Calculated properties

RhMn3As4 in P2/m; r²SCAN; stiffness matrix element C44: 31.5 GPa; stiffness matrix element C55: 61.2 GPa; stiffness matrix element C66: 58.6 GPa; stiffness matrix element C15: -1.0 GPa; stiffness matrix element C25: 3.4 GPa; stiffness matrix element C35: -7.3 GPa
In3Au2Ca2 in C2/m; r²SCAN; stiffness matrix element C44: 34.1 GPa; stiffness matrix element C55: 22.4 GPa; stiffness matrix element C66: 29.1 GPa; stiffness matrix element C15: 3.5 GPa; stiffness matrix element C25: 0.0 GPa; stiffness matrix element C35: 3.0 GPa